Calculated properties

Calculations on WPt2Pd2 intermetallic (space group C2/m) with r2SCAN yield a volume of 15.1 Å³ per atom. Calculations on Ti2HfTaC2N2 (space group C2/m) (SL with (m, n) = (2, 2)) with PET-OMAD-S (machine-learned potential) yield a volume of 10.5 Å³ per atom.